Calculated properties

We ran DFT-r2SCAN on VHfCN [#129] and found that its formation energy from the elements is -1.22 eV atom⁻¹.
We ran PET-OMat-S (machine-learned potential) on CsYSe<sub>2</sub> [#164] and found that its formation energy from the elements is -1.71 eV atom⁻¹.
When In2BP3 [Imm2] is calculated with rMS-RPBEl, the formation energy from the elements is -0.06 eV atom⁻¹.
We ran r2SCAN+SOC on HfMoGe4 [C2/m] and found that its formation energy from the elements is -0.18 eV atom⁻¹.
We ran DFT-HSE06 on Ni<sub>2</sub>GaAl [#123] (remark: doubtful: it includes the strain energy of another functional's geometry) and found that its formation energy from the elements is -0.58 eV atom⁻¹.
We ran DFT (LDA) on SrZnGeS<sub>4</sub> [#82] and found that its formation energy from the elements is -1.12 eV atom⁻¹.
When BaAg2ZnSn [Imm2] is calculated with r2SCAN-L (remark: doubtful: it includes the strain energy of another functional's geometry), the formation energy from the elements is -0.31 eV atom⁻¹.
When NbW<sub>3</sub>Se<sub>7</sub>Te [#156] is calculated with HSE06+D3(BJ), the formation energy from the elements is -0.64 eV atom⁻¹.
We ran DFT-r2SCAN on Pb<sub>4</sub>SnSe<sub>3</sub>Te<sub>2</sub> [#160] and found that its formation energy from the elements is -0.55 eV atom⁻¹.
When CaSc<sub>2</sub>AlO [#123] is calculated with SevenNet-0 (machine-learned potential), the formation energy from the elements is -1.46 eV atom⁻¹.
We ran MACE-MPA-0 (machine-learned potential) on CdMnSe<sub>2</sub> [#25] (remark: not the ground state) and found that its formation energy from the elements is -0.53 eV atom⁻¹.
We ran DFT-HSE06 on HgAl<sub>4</sub>As<sub>4</sub>S [#160] and found that its formation energy from the elements is -0.59 eV atom⁻¹.
We ran SevenNet-l3i5 (machine-learned potential) on Ba<sub>4</sub>Sb<sub>3</sub>AsO<sub>14</sub> [#12] and found that its formation energy from the elements is -1.96 eV atom⁻¹.
We ran DFT-HSE06 on NiAu<sub>2</sub>In [#123] and found that its formation energy from the elements is 0.01 eV atom⁻¹.
We ran DFT (LDA) on CrB<sub>3</sub> [#166] and found that its formation energy from the elements is -0.30 eV atom⁻¹.
We ran rVV10 on Nb3GaC2 [P63/mmc] and found that its formation energy from the elements is -0.56 eV atom⁻¹.